Formula & Space group & Functional & m$_{e}$* [m_0] \\
\hline
Fe1 Na3 O8 P2 & C2/c & r2SCAN+U & 45.00 \\